First-principles data

Within MVS, I1 Te1 V1 (P2$_{1}$/m) (remark: doubtful) is found to have a mean electron mass of 1.67 m_e.
Within rVV10, Ag2TeI6 (P-31m) (remark: doubtful) is found to have a mean electron mass of 0.32 m_e.
Within r²SCAN+D3(BJ), a two-dimensional (2D) nanosheet of S5 Se1 Sn3 (P31m) (2L) is found to have a mean electron mass of 0.38 m_e.
Bi2 Cs4 Cu1 K1 (R$\bar{3}$m) was studied in PBEsol (remark: doubtful: the gap is so narrow that the bands may be inverted), where its mean electron mass equals 0.16 m_e.
Ge1 O8 Si1 Sn2 (C2) was studied in PBEsol, where its mean electron mass equals 0.46 m_e.
CsInF3 (R-3) was studied in N12 (remark: doubtful), where its mean electron mass equals 0.74 m_e.
A two-dimensional (2D) nanosheet of In2 Se1 Te1 (P6$_{3}$mc) (2L) was studied in HSE06+D3, where its mean electron mass equals 0.17 m_e.
Within HISS, a sheet of 4H-AgI (P63mc) (2 layers) is found to have a mean electron mass of 0.32 m_e.
Within HSE06+D3, a two-dimensional (2D) nanosheet of Bi2 Se2 Te1 (R3m) (1 layer thick) is found to have a mean electron mass of 0.12 m_e.
A two-dimensional (2D) nanosheet of As1 S2 Tl1 (P$\bar{1}$) (1 layer thick) was studied in LDA, where its mean electron mass equals 0.61 m_e.
Within PBEsol, Co4 Ge1 Nb4 Si3 (P$\bar{4}$3m) is found to have a mean electron mass of 0.22 m_e.
A two-dimensional (2D) nanosheet of Ga1 In1 Se3 (P2$_{1}$/m) (2L) was studied in rVV10, where its mean electron mass equals 0.27 m_e.
F1 H3 K4 (I4/mmm) was studied in rMS-RPBEl, where its mean electron mass equals 0.84 m_e.
Within PBEsol, C3 Lu3 Sc1 (Cc) is found to have a mean electron mass of 0.11 m_e.
Within LAK, Ag2 Mg1 Se2 Sn1 Te2 (Fmm2) is found to have a mean electron mass of 0.12 m_e.
Within r²SCAN+D3(BJ), Sb2 Se5 Sn1 (P1) is found to have a mean electron mass of 0.74 m_e.
Within N12-SX, a two-dimensional (2D) nanosheet of Ag1 B1 Se2 (P$\bar{1}$) (1 layer thick) is found to have a mean electron mass of 0.54 m_e.
Within HSE06, Ga2 Ge1 Te1 (I$\bar{4}$2d) is found to have a mean electron mass of 0.05 m_e.
Zn2Cd2SSeTe2 (Amm2) was studied in PBEsol, where its mean electron mass equals 0.07 m_e.
Within AK13, AGSe (Pna2$_{1}$) is found to have a mean electron mass of 0.19 m_e.
Mg1 Pb6 S6 Se2 Zn1 (Imm2) was studied in r2SCAN, where its mean electron mass equals 0.29 m_e.
F6 Fr2 In1 Na1 (Fm$\bar{3}$m) was studied in SCAN+rVV10, where its mean electron mass equals 0.46 m_e.
ThOI2 (R3m) was studied in r²SCAN+D3(BJ)-ATM, where its mean electron mass equals 0.69 m_e.
Within r2SCAN, Ag1 Ba1 Cr1 Te3 (P2$_{1}$/m) (remark: doubtful: the gap is so narrow that the bands may be inverted) is found to have a mean electron mass of 1.50 m_e.